First-principles data

We ran HISS + one-dimensional multiphonon theory with HSE06 coupling on technetium on the hafnium site in monoclinic hafnia [P2_1/c] (net spin 0 μB at charge +3 and 1 μB at charge +2) (remark: the host also self-traps holes; the repulsion is overstated; depends on where the coupling is taken; such values missed their lab check badly, and real capture can be far faster) and found that its σ_p(T = 300 K) for direct multiphonon capture of a hole at a defect of charge +2 is 1.1e-23 cm².
We ran r2SCAN + one-dimensional multiphonon theory with HSE06 coupling on the S_N defect in beta-trisilicon tetranitride [#176] (on the N site with 3 Si neighbours at a mean 1.73 Å, net spin 0 μB at charge +1 and 1 μB at charge 0) (remark: one charge is never the lowest (negative U); one vibration describes it poorly; such values missed their lab check badly, and real capture can be far faster) and found that its σ_p(T = 300 K) for direct multiphonon capture of a hole at a defect of charge 0 is 1.2e-18 cm².
We ran HSE06 + one-dimensional multiphonon theory on the Ca_Ga defect in wurtzite gallium(III) nitride (net spin 1 μB at charge 0 and 0 μB at charge -1) (remark: from an extrapolated curve; near or past the s-wave limit, so it only shows fast capture; such values missed their lab check badly, and real capture can be far faster) and found that its σ_p(T = 300 K) for direct multiphonon capture of a hole at a defect of charge -1 is 4.5e-13 cm², its σ_p(T = 150 K) for direct multiphonon capture of a hole at a defect of charge -1 is 9.7e-13 cm², its σ_p(T = 450 K) for direct multiphonon capture of a hole at a defect of charge -1 is 2.7e-13 cm², its direct multiphonon rate coefficient for hole capture at room temperature into the defect with initial charge q = -1 is 4.5e-06 cm³/s and its thermal activation energy of σ_p near 300 K, hole capture by the defect in charge state -1 is -0.03 eV.